Simulation summary

| crystal | space group | system | theory | remark | result |
|---|---|---|---|---|---|
| Mo substituting for Si at the (011) twin boundary in C54 TiSi2 | - | 3.53 solute atoms per nm², with a the shortest axis and c the longest | LAK + Landauer transport | the same calculation in r2SCAN missed its lab check on pure metals' clean boundaries; may not be converged | specific resistance added to the clean boundary's 0.845 fΩ m²; specific resistance 1.66 fΩ m²; mean electron reflection probability 50.5 %; Landauer conductance per area 0.3044 ×10¹⁵ S/m² |
| the transition state of the gas-phase abstraction Ni(tmeda)Cl2 + SiH3 → Ni(tmeda)Cl + SiH3Cl | - | doublet path; tmeda: tetramethylethylenediamine | ωB97X-V | - | magnitude of the imaginary frequency 96 cm-1; Ni-Si distance (additional bond between the two reactants) 2.48 Å; Ni-Si Mayer bond order (additional bond between the two reactants) 0.43; total Hirshfeld charge on the first reactant's atoms -0.04 e; net spin population on the first reactant's atoms 1.06 |
| dissociation of BHOCH(CH₂N(CH₃)₂)(CH₃)* into BOCH(CH₂N(CH₃)₂)(CH₃)* and H* on Cu(111) | - | - | harmonic transition-state theory on optB88-vdW//rev-vdW-DF2 | the same calculation in rev-vdW-DF2 missed its lab check on barriers | log10 of the forward rate constant in s⁻¹ (200 °C) 9.3; log10 of the forward rate constant in s⁻¹ (300 °C) 10.0; log10 of the forward rate constant in s⁻¹ (400 °C) 10.5; log10 of the backward rate constant in s⁻¹ (300 °C, per site at unit coverages) 10.0 |
| CH₃CH(ads) → CH₂CH(ads) + H(ads) on RhAl(110) with mixed Al/Rh termination | - | - | rev-vdW-DF2 | - | C-H distance in the transition state (breaking bond) 1.58 Å; magnitude of the transition state's imaginary frequency (rigid slab) 808 cm-1; net Bader charge on the adsorbate in the transition state -0.52 e; zero-point correction to the forward barrier -0.12 eV |
| wurtzite GaN | P63mc | Ga on N's site, charge -1, spin 1/2, about Cs symmetry, nucleus: Ga with 3 N at 1.93 to 1.96 Å and 1 Ga at 2.26 Å, 2.26 Å from the atom with the most spin | DD-PBE0 on HSE06 geometries | - | quadrupole coupling eQVzz/h of ⁶⁹Ga -8.06 MHz; net spin on the atom (in its Voronoi cell) 0.160 electrons |
| clean TiN (100) facet | - | full inhibitor layer of butylphosphonic acid (bound by BuPO3H2 → PC4H10O3* + ½ H2), surface cell area 1.78 nm², 5.6 molecules nm⁻² | RPBE//r2SCAN+rVV10 | r2SCAN+rVV10 missed its lab check on layers' densities and losses; its electronic state is in doubt | mean reaction energy per molecule -1.03 eV; reaction energy of putting back the most weakly held molecule 0.52 eV |
| outward diffusion of H at the Rh(111) surface | - | the most weakly bound atom of an adsorbed layer of 10.6 H atoms/nm² (6 per cell), with the others left on the surface, from its most stable site up to 2.15 Å deep to that on the surface, no tunneling | RPBE + harmonic transition-state theory on rescaled rev-vdW-DF2 geometries and vibrations | not checked against measurements | log10 of the rate constant in s⁻¹ (200 °C) 11.0; log10 of the rate constant in s⁻¹ (300 °C) 11.4; log10 of the rate constant in s⁻¹ (400 °C) 11.6 |
| a free-standing (010) film of 6 cation layers cut from monoclinic (P21/c) Hf0.5Zr0.5O2 | - | Hf and Zr in alternate planes, with 1 NH3 taken up on each face per 27 Å² cell | one-shot HSE06 on r2SCAN+rVV10 orbitals and geometries | this method missed its lab check; sensitive to the arrangement of H; the k-mesh can miss a band edge | ionisation energy (from the bulk band edge, face with the higher vacuum level) 7.40 eV; ionisation energy (from the bulk band edge, face with the lower vacuum level) 7.36 eV |
| the gas-phase dissociative electron attachment e⁻ + GeCl2(NEtMe) → GeCl2 + NEtMe⁻ | - | - | ωB97M-V//ωB97X-D3(BJ) | not checked against measurements | thermochemical threshold energy at 0 K 0.56 eV |
| gas-phase dissociative electron attachment e⁻ + mmp → CH3OCH2C(CH3)2 + O⁻ | - | parent molecule: 1-methoxy-2-methyl-2-propoxyl radical | PBE0-D3(BJ)//ωB97X-D3(BJ) | not checked against measurements | thermochemical threshold energy at 0 K 2.56 eV |
| superlattice of alternating (001) layers of anatase TiO₂ and GeO₂ | - | 1/1 cation-plane stacking, zero stress, I-4m2 symmetry | r2SCAN+rVV10 | not checked against measurements | mean bond length of Ge 1.889 Å; shortest bond of Ge 1.887 Å; effective coordination number of Ge 6; largest displacement of Ge from its ideal site 0.00 Å; mean bond length of Ti 1.942 Å; shortest bond of Ti 1.918 Å |
| amorphous InGaZnO₄ | - | In atom (neighbours O at 2.04, 2.08, 2.11, 2.14 and 2.19 Å; nearest metal Ga at 2.93 Å; 3.88 Å from the defect) at an O vacancy (charge +2; the missing O was bonded to 1 In and 2 Ga; nearest metals In at 2.1 Å, Ga at 2.6 Å, Ga at 2.7 Å, Ga at 2.8 Å and Zn at 3.0 Å) | DFT-r2SCAN | such values missed their lab check, which had only other elements; a learned potential made the glass; includes a lasting rearrangement of the glass | quadrupole coupling C_Q of ¹¹⁵In 318 MHz; field-gradient asymmetry η 0.27 |
| organosilicate glass (SiCOH) with one methyl group to each Si (modelled as Si22C22O33H66) | - | reaction Si-O + HF → Si-F + H-O of one molecule with one Si-O bond, mean over 3 typical bonds | r2SCAN on r2SCAN+rVV10 geometries | the same calculation in r2SCAN+rVV10 missed its lab check on reaction energies; the glass is a bond-switching model | reaction energy (from the free gas and the empty glass, negative if favourable) -0.30 eV |
| Sb single atom on suspended monolayer h-BN containing a four-atom vacancy cluster (N + 3 nearest neighbours) | - | - | r2SCAN+rVV10 | this method missed its lab check | binding energy (at its deepest site, against the free atom, positive if bound) 6.88 eV; energy relative to bulk Sb (at its deepest site) -4.08 eV; energy relative to an adatom on the pristine sheet (at its deepest site) -6.71 eV |
| gas-phase DEA process e⁻ + Si(OSiH₃) → Si + SiH₃O⁻ | - | - | r2SCAN-D4//ωB97X-D3(BJ) | not checked against measurements | thermochemical threshold energy at 0 K 1.95 eV |
| Gd-doped polar orthorhombic Hf₀.₅Zr₀.₅O₂ (Pca2₁) with Gd on 6.25% of cation sites and charge-compensating vacancies on 1.56% of O sites | - | +1% biaxial strain relative to the polar phase's (111) plane, lowest-energy orientation for this phase, one Hf₁₅Zr₁₅Gd₂O₆₃ SQS cell | DFT-r2SCAN | not checked against measurements | energy relative to the polar Pca21 film 0.0 meV per formula unit |
| IrO₂ | P4₂/mnm | geometry optimized at the r²SCAN level | r2SCAN + Boltzmann transport with a constant relaxation time | this method missed its lab check on Hall coefficients for a constant mean free path | ordinary weak-field Hall coefficient at 295 K (negative if electron-like) (field along a) 2.49 ×10⁻¹⁰ m³/C; ordinary weak-field Hall coefficient at 295 K (negative if electron-like) (field along c) -1.09 ×10⁻¹⁰ m³/C; ordinary weak-field Hall coefficient at 295 K (negative if electron-like) (averaged over directions) 1.30 ×10⁻¹⁰ m³/C |
| a-In–Ga–Zn–O with cation ratio In:Ga:Zn = 2:2:1 | - | O atom (of a hydroxyl; neighbours In at 2.22 Å (which has 5 O), In at 2.28 Å (6 O), In at 2.42 Å (5 O); H at 0.973 Å; 0.97 Å from the defect) at interstitial H (charge +1; as a hydroxyl; nearest metals In at 2.6 Å, In at 2.8 Å, In at 2.9 Å, In at 3.0 Å and Ga at 3.1 Å) | r2SCAN ΔSCF | a learned potential made the glass; without the cell's charged background, about 0.2 eV higher per unit of positive charge | core-level O 1s binding-energy shift (relative to its element's mean in the defect-free film) 1.50 eV |
| Mo(110) (bare) against a-Si₃N₄ terminated by NH₂ at 4.3 per nm² and NH at 4.3 per nm² | - | initial uptake of tricarbonyl(cycloheptatriene)molybdenum after the inhibitor bis(dimethylamino)dimethylsilane (100 Pa; a layer with a one-molecule gap in each cell wherever it stays), precursor gas at 10 Pa | transition-state theory on rev-vdW-DF2//r2SCAN+rVV10 (no better than guessing on published processes) | this method missed its lab check on sticking probabilities; first steps on ideal surfaces, not a film's selectivity; one patch of a glass that a learned potential made; the slab has a lower form; this approach missed its lab check on selectivity; uptake on Mo(110) may be too high | log10 of the uptake rate on Mo(110) over that on Si3N4 (150 °C) 15.4; log10 of the uptake rate on Mo(110) over that on Si3N4 (250 °C) 13.5; log10 of the uptake rate on Mo(110) over that on Si3N4 (350 °C) 12.2 |
| perovskite-type SrTiO₃ in which aluminum replaces 1 of the titanium atoms and fluorine replaces 1 of the oxygen atoms in 8 formula units | - | minimum-energy configuration among those sampled, fully optimized, P1 symmetry, a ≤ b ≤ c in pseudocubic notation, monodomain, clamped-cell response at 0 K | DFT-PBEsol | the same calculation in r2SCAN+rVV10 missed its lab check; a very soft mode makes the permittivity uncertain along one axis; the cell is polar, so this may be a frozen ferroelectric's response; its symmetry isn't settled; omits the quantum motion that keeps real SrTiO3 non-polar | lowest principal static permittivity 111; middle principal static permittivity 234; highest principal static permittivity 262 |
| CCCHO adsorbed on Mo(111) | - | - | r2SCAN+rVV10//rev-vdW-DF2 | the same calculation in rev-vdW-DF2 missed its lab check | formation energy (against CH4(g), H2O(g) and H2(g)) 2.47 eV |
| N on O's site in amorphous In-Ga-Zn oxide (In:Ga:Zn = 5:1:6) | - | at an O site originally bonded to Zn at 2.02 Å, Zn at 2.03 Å, In at 2.17 Å, In at 2.19 Å | DFT-r2SCAN | a learned potential made the glass; not checked against measurements, and a related check on crystals missed; the RPA puts such levels lower in energy; one site in one model; in a larger cell the conduction band may take its electrons | transition level below conduction band (+1/-1) 0.18 eV |
| Si | - | Zn–vacancy pair (Zn_Si–V_Si), charge -1, spin 1/2, about Cs symmetry, nucleus: Si with 3 Si at 2.35 to 2.39 Å and 1 Zn at 2.73 Å, 5.51 Å from the atom with the most spin | r2SCAN on HSE06 geometries | the isotropic part lacks core polarization | isotropic ²⁹Si hyperfine coupling a -237 MHz; axial ²⁹Si hyperfine coupling b (A∥ = a + 2b) -19.1 MHz |
| TiO₂ (rutile phase, 8-f.u. supercell, 1 Ti replaced with Sn) | - | P1 structure, (101) film constrained to the SnO₂ lattice, directions refer to the ideal rutile cell, single-domain response at fixed strain and 0 K | DFT (LDA) | the same calculation in r2SCAN+rVV10 missed its lab check; for one orientation of the dopants; the cell is polar, so this may be a frozen ferroelectric's response; undoped rutile TiO2 comes out much too soft | permittivity between fields of ±1 MV/cm (normal to the film) 106; polarization induced by 1 MV/cm (normal to the film, in the stiffer sense) 9.31 μC/cm²; energy density stored at 1 MV/cm (normal to the film, in the stiffer sense) 4.60 J/cm³ |
| reaction NiCl2* + SiCl3* → NiCl* + SiCl4* on Ni-terminated δ-Ni2Si(100) (axes b < a < c) | - | - | harmonic transition-state theory on r2SCAN+rVV10//rev-vdW-DF2 | the same calculation in rev-vdW-DF2 missed its lab check on barriers; further bonds break past the saddle | log10 of the forward rate constant in s⁻¹ (200 °C, per site at unit coverages) -1.9; log10 of the forward rate constant in s⁻¹ (300 °C, per site at unit coverages) 0.7; log10 of the forward rate constant in s⁻¹ (400 °C, per site at unit coverages) 2.5; log10 of the backward rate constant in s⁻¹ (300 °C, per site at unit coverages) 9.2 |
| third transition state in the aqueous cleavage of the Si-N bond of SiF3-NHSiH3 (a cluster model of silicon nitride) by HF2⁻ with NH4⁺ | - | 3 further explicit waters, etchant at 1 mol/L, its parts already together, associative path; at this point: Si-F forms | ωB97M-V/SMD//B3LYP-D4 | - | Si-N Wiberg bond order (bond to the leaving group) 0.54; intrinsic atomic orbital charge on the central Si 2.03 e; intrinsic atomic orbital charge on the leaving N -0.98 e; Si-F Wiberg bond order (forming bond) 0.06 |
| a-In–Ga–Zn–O with cation ratio In:Ga:Zn = 1:4:1 | - | O atom (neighbours Ga at 1.82 Å (which has 4 O), Ga at 1.85 Å (3 O), Ga at 2.02 Å (5 O); 2.91 Å from the defect) at an O vacancy (charge +1; the missing O was bonded to 1 In and 2 Ga; nearest metals Ga at 1.7 Å, In at 2.2 Å, Ga at 2.7 Å, In at 3.4 Å and Ga at 3.4 Å) | HSE06 on r2SCAN geometries | not checked against measurements; a learned potential made the glass; this form is never the stable one in HSE06 | isotropic ¹⁷O hyperfine coupling -72.5 MHz; principal ¹⁷O hyperfine value (smallest in size) -64.8 MHz; principal ¹⁷O hyperfine value (middle in size) -65.6 MHz; principal ¹⁷O hyperfine value (largest in size) -87.1 MHz |
| aqueous Si-N scission with HF as the etching species (Si(NH₂)₃-N(CH₃)₂ cluster for SiCN) | - | 3 additional explicit H₂O, etchant at 1 mol L⁻¹, associative reaction path | LC-ωPBE-D3(BJ)/SMD//B3LYP-D4 | this method missed its lab check | Gibbs energy of the reactant complex relative to the separated reactants (25 °C) -36.0 kJ/mol; Gibbs energy of the first transition state relative to the separated reactants (Si-F forms, 25 °C) -9.1 kJ/mol; Gibbs energy of the intermediate relative to the separated reactants (adduct, 25 °C) -56.1 kJ/mol; Gibbs energy of the second transition state relative to the separated reactants (Si-N breaks, 25 °C) -42.5 kJ/mol; Gibbs energy of the product complex relative to the separated reactants (25 °C) -98.7 kJ/mol |
| the fcc Cu(111) / C11b WSi2(110) junction | - | listed from the bottom up, matched at 3:1 surface cells, strained by up to 1.9%, close-packed rows parallel | RPBE | the same calculation in r2SCAN missed its lab check; an idealized interface | work of adhesion (between the lower Cu and the upper WSi2) 2.36 J/m² |
| alpha-Al₂O₃ | R-3c | interstitial C, charge +4, atom: C with 4 O at 1.37 to 1.43 Å and 2 Al at 2.18 to 2.24 Å, part of the defect | r2SCAN ΔSCF | such values missed their lab check; metastable, as the same atoms form a lower defect | initial-state part of the C 1s shift (relative to C on Al's site at charge +1) 1.98 eV |
| a-In–Ga–Zn–O with cation ratio In:Ga:Zn = 2:1:1 | - | O atom (bonded to 1 In, 1 Ga and 1 Zn; 3.38 Å from the defect) at an O vacancy holding one H (charge +1; as H on metal; the missing O was bonded to 3 In and 1 Zn; nearest metals Zn at 1.9 Å, In at 2.1 Å, In at 2.5 Å, In at 2.6 Å and Zn at 3.5 Å) | DFT-r2SCAN | not checked against measurements; a learned potential made the glass; without the cell's charged background, about 0.2 eV higher per unit of positive charge; with the core hole its sign may differ | initial-state O 1s binding-energy shift (relative to its element's mean in the defect-free film) 0.23 eV; initial-state O 1s binding-energy shift (relative to the same atom without the defect) 0.17 eV |
| bare Ir(111) surface | - | C atom (in C3H9Si; bonded to 3 H and Si; one of 3 alike) of the adsorbed product of the step SiHMe3 → SiMe3* + H*, areal coverage of 0.98 per square nanometer | r2SCAN on r2SCAN+rVV10 geometries | the product may have lower forms | Bader charge of C (ground state) -0.71 e; Bader charge of C (with the core hole, counting its charge) -1.39 e; adsorbate's gain of Bader electrons with the core hole (which overstates the charge transfer) 0.50 |